DFT results

We ran DD-r2SCAN on Al on Hf's site next to Al on Hf's site in monoclinic HfO2 in P21/c (net spin 1 μB at charge -1 and 0 μB at charge -2, in a metastable form at charge -2) (remark: one charge is never the lowest (negative U); one vibration describes it poorly; the carrier changes its orbital on the way; such barriers missed their lab check, and real ones can be far lower) and found that its Marcus barrier height for electron trapping at the defect with charge -1 is 1.47 eV.